First-principles data

Task: estimate the HSE06 result for the (01-1) surface of La5Gd3O12 (P1) (ending in LaO2 over LaGdO2 and O, from the bulk band edges).
Answer: ionization energy 5.19 eV

Q: What does r2SCAN give for a neutral Vac_O center in Bi2Sr2O7 (Imma) (8h site at (0, 0.09, 0.27), O-rich conditions)?
A: The unrelaxed formation energy is 2.31 eV and the change of net moment is 0.0 μB.